Calculated properties

According to HISS + transition-state theory with a kT/h prefactor, the oxygen vacancy near the interface between HfO$_{2}$ and Ga-terminated GaAs(001) (0.1 Å into the GaAs from interface 1, the upper cation-terminated (001) face of GaAs against HfO2, total charge 0, reaction: the O vacancy + H2 → 2 H on its cations) (remark: one path at one site in one model; the products have a lower arrangement; not checked against measurements) has a log10 k$_{r}$ (s⁻¹, ZPE-corrected, T = 125 °C) of -4.2 and a log10 k$_{r}$ (s⁻¹, ZPE-corrected, T = 400 °C) of 3.0.
According to optB88-vdW//rev-vdW-DF2, the reaction Al(CH$_{3}$)$_{3}$* + ZrF$_{4}$* → Al(CH$_{3}$)$_{3}$F* + ZrF$_{3}$* on Al-terminated D023-ZrAl$_{3}$(110) (remark: this method puts whole depositions too far uphill) has a ΔE$_{rxn}$ (species adsorbed separately) of 0.87 eV.
According to LAK on r2SCAN geometries, a Ga atom (bonded to 4 O; 3.12 Å from the defect) at an O vacancy (charge +2; the missing O was bonded to 1 Ga and 3 Zn; nearest metals Zn at 2.1 Å, Zn at 2.3 Å, Zn at 2.5 Å, Ga at 3.1 Å and Zn at 3.3 Å) in amorphous Ga-Zn oxide (Ga:Zn = 1:2) (remark: such values missed their lab check; a learned potential made the glass; includes a lasting rearrangement of the glass) has a ⁷¹Ga C_Q of 36.9 MHz.
According to r2SCAN+rVV10, an orthorhombic (Pca2_1) Hf$_{0.5}$Zr$_{0.5}$O$_{2}$(001) ferroelectric capacitor with W(110) electrodes at zero bias (8 cation planes thick, ordered alloy, bcc W strained to fit the film, abrupt single-domain model, polarization counted from cubic fluorite, with Mg in place of all the outermost cations and 1 O removed for each outermost cation at its top interface, polarized away from the top interface) (remark: not checked against measurements; the film became distorted at an interface) has an out-of-plane polarization at the film center normalized to the bulk value of 90 %.
According to r2SCAN+rVV10, the band of the rock of CH3 bonded to N (mixed with the rock of CH3 bonded to C; the lower in wavenumber of 2 such; 2 modes per cell) at the reacting site after the step Ge-H* + Hf(NEtMe)4 → Ge-NEtMe* + HfH(NEtMe)3 on 2×1-reconstructed (100) face of germanium with one hydrogen atom chemisorbed on every dimer atom (computational cell 1.3 nm² in area) (remark: the product may have lower forms) has a minimum harmonic wavenumber among the band's modes of 1104 cm⁻¹ and a maximum harmonic wavenumber among the band's modes of 1130 cm⁻¹.
According to TASK, O-vacancy defect near the interface between Al$_{2}$SiO$_{5}$ and GaN(0001) (5.0 Å on the Al$_{2}$SiO$_{5}$ side of interface 1 (Ga-face GaN(0001)/a-Al$_{2}$SiO$_{5}$), 2 Al + 1 Si coordinated site) (remark: one site in one model; not converged with the cell's size; a lower structure may be missing; the same calculation in HSE06 missed its lab check) has an effective electron correlation energy, U_eff, of the defect in charge state +1 of -1.39 eV.
At the DFT-r2SCAN level, one impact of a neutral 25 eV Xe atom on fluorinated ($\bar{1}$11)-oriented surface of monoclinic-phase HfO$_{2}$ with fluorine at 18.3 atoms per square nanometre (normal incidence at 0 K, aimed 0.1 Å off the highest Hf, the path missing an F 1.8 Å above the top by 0.54 Å and a top-level Hf by 0.10 Å, when the force on the projectile is largest) (remark: not checked against measurements; one trajectory, not a mean) shows a relative potential energy (reference: substrate at rest, projectile far from the surface) of 13.12 eV.
At the HSE06+D3(BJ) level, interstitial H near the interface of amorphous HfO2 on monolayer WS2 (6.0 Å into the amorphous HfO2 from interface 1, bonded to 1 O at charge +1, bonded to 2 Hf at charge -1) (remark: one site in one model; shallow levels aren't counted; its depth differs with its charge) shows a q (stable for all E$_{F}$ in the 1L-WS$_{2}$ gap) of 1 e.
At the HSE06 + one-dimensional multiphonon theory level, a Cu$_{\mathrm{Al}}$ center in sapphire (Al$_{2}$O$_{3}$) (total magnetization (μB): 2 for q = 0, 1 for q = -1) (remark: other routes probably dominate; such values missed their lab check badly, and real capture can be far faster) shows a direct nonradiative multiphonon hole capture cross section at T = 300 K, initial charge state -1 of 1.8e-20 cm², a direct nonradiative multiphonon hole capture cross section at T = 150 K, initial charge state -1 of 2e-20 cm², a direct nonradiative multiphonon hole capture cross section at T = 450 K, initial charge state -1 of 2.9e-20 cm², a C$_{p}$ (300 K, direct multiphonon capture, defect charge q = -1 before capture) of 1.4e-13 cm³/s and an apparent activation energy E$_{σ}$ for hole capture at charge -1, from the cross-section near 300 K of 0.02 eV.
According to HSE06 on r2SCAN geometries, an O atom (bonded to 3 In and 1 Zn; 3.18 Å from the defect) at an O vacancy (charge +2; the missing O was bonded to 1 In and 3 Zn; nearest metals Zn at 2.2 Å, In at 2.2 Å, Zn at 2.3 Å, Zn at 2.3 Å and In at 2.8 Å) in In-Ga-Zn oxide (amorphous, 5:1:3 metal atomic ratio) (remark: such values missed their lab check; a learned potential made the glass) has a C_Q(¹⁷O) of -3.21 MHz.
According to rev-vdW-DF2 on r2SCAN+rVV10 geometries, one NH3 molecule in non-crystalline As$_{2}$Se$_{3}$ (lowest-energy interstitial site of one cell, centre 2.97 Å from the nearest pristine host atom, shortest contact with the host N···As 2.64 Å) (remark: not checked against measurements; a learned potential made the glass) has an incorporation energy E$_{inc}$ (free-gas reference, negative means bound) of -0.49 eV.
At the TASK level, interstitial H near the interface of amorphous Al2O3 on SnO(001) (0.0 Å into the SnO from interface 1, bonded to 1 O at charge +1, bonded to 1 Sn at charge -1) (remark: one site in one model; one charge is only metastable; its depth differs with its charge; the same calculation in HSE06 missed its lab check) shows a (+1/-1) charge transition level above the VBM of SnO of 0.86 eV.
According to DFT-r2SCAN, N on S's site next to N on S's site in 2H-WS2 (P63/mmc) (2H polytype, at the measured lattice, charge 0, Cs symmetry, atom: one of the defect's two N, with 3 W as neighbours) has a largest principal self-force constant with all other atoms frozen of 18.5 eV/Å², an intermediate principal value of the onsite force-constant tensor Φ$_{ii}$ (all other atoms clamped) of 17.7 eV/Å² and an on-site force constant along the softest direction (all other atoms fixed) of 16.4 eV/Å².
At the PBEsol ΔSCF on r2SCAN geometries level, a nearest-neighbor Cl$_{\mathrm{C}}$–Al$_{\mathrm{Si}}$ pair in 4H-SiC (4H polytype, charge +2, on the Si site with 4 C at 1.88 to 1.89 Å and the C site with 4 Si at 1.89 Å, atom: Al with 3 C at 1.91 Å and 1 Cl at 2.38 Å, part of the defect) (remark: such values missed their lab check, which had only other elements) shows a ΔE$_{B}$(Al 2p) relative to Al_Si (q = -1) of 1.88 eV.
At the transition-state theory on RPBE//r2SCAN+rVV10 level, the reaction O-H* + O-Ta(NtBu)(NEt2)2* → (O)2Ta(NtBu)(NEt2)* + HNEt2 (later ligand exchange; following O-H* + Ta(NtBu)(NEt2)3 → O-Ta(NtBu)(NEt2)2* + HNEt2; the grafted Ta is bonded to one O of the surface) on a-Ta$_{2}$O$_{5}$ surface, OH coverage 4.7 nm⁻² (slab model with a 1.27 nm² lateral cell) (remark: r2SCAN+rVV10 missed its lab check on barriers; may be largely strain; one patch of a glass that a learned potential made; other bonds change too; the starting surface has a lower form) shows a base-10 logarithm of the barrier-crossing rate constant in s⁻¹ at 100 °C of 6.7, a base-10 logarithm of the barrier-crossing rate constant in s⁻¹ at 200 °C of 7.9, a base-10 logarithm of the barrier-crossing rate constant in s⁻¹ at 300 °C of 8.7 and a base-10 logarithm of the barrier-crossing rate constant in s⁻¹ at 400 °C of 9.3.
According to r2SCAN ΔSCF on r2SCAN+rVV10 geometries, a surface Ti atom (bonded to 3 N, and to N of the adsorbate; 0.7 Å above the adsorbate-free surface's top heavy atom) beside intact adsorbed NH2 on (111)-oriented TiN with one NH on every N site of the next growth layer (1.08 nm⁻² coverage) (remark: its lab check passed, but had no case like this; an idealized termination; its calibration, in a metal, may not carry over; at best metastable, as a reacted form is lower; a bond of the surface opens) has a Ti 2p3/2 core-level binding energy relative to E$_{F}$ (calibrated against one experimental peak) of 455.59 eV.